Computed values

monoclinic CsVP2O7 in P21/c, no. 14
functional: r2SCAN+U
effective density of valence states at 300 K: 1.1e+21 per cm³
distance to the next valence band of its spin: 0.00 eV
distance to the valence top of the other spin: 1.66 eV

monoclinic KCO2N5 in P21/c, no. 14
functional: r2SCAN
elastic constant (C44): 2.6 GPa
elastic constant (C55): 9.6 GPa
elastic constant (C66): 12.4 GPa
elastic constant (C15): -8.1 GPa
elastic constant (C25): -2.4 GPa
elastic constant (C35): -5.8 GPa

ScMgZn2 in P63/mmc
functional: r2SCAN
interband ε2 (0.5 eV): 27
interband ε2 (0.75 eV): 32
interband ε2 (1 eV): 31
interband ε2 (1.25 eV): 31
interband ε2 (1.5 eV): 26
interband ε2 (2 eV): 17

monoclinic SrZn3Sn2 in C2/m, no. 12
functional: r2SCAN
interband ε2 (3 eV): 19
interband ε2 (5 eV): 4.8

orthorhombic Mg5RhPt6 in Immm, no. 71
functional: r2SCAN
shear modulus: 69.5 GPa
Young's modulus: 182 GPa
Poisson ratio: 0.31
density: 12.6 g/cm³
hydrostatic bulk modulus: 156 GPa
universal anisotropy index: 0.78

monoclinic Sc4Nb2Al3C3 in C2/c, no. 15
functional: r2SCAN
plasma frequency: 2.79 eV
rms Fermi velocity: 3.11 ×10⁵ m/s
resistivity times mean free path: 20.9 ×10⁻¹⁶ Ω m²
lowest plasma frequency: 1.51 eV
highest plasma frequency: 3.36 eV
resistivity times mean free path along best axis: 14.7 ×10⁻¹⁶ Ω m²

monoclinic Ba2NdRuO6 in C2/m, no. 12
functional: r2SCAN
hole mass (normal to the bc plane): 2.3 m_e
hole mass (along c): 4.6 m_e
hole mass (along b): 4.6 m_e

hexagonal AlHf4N3 in P63/mmc, no. 194
functional: r2SCAN
resistivity times mean free path along worst axis: 27.2 ×10⁻¹⁶ Ω m²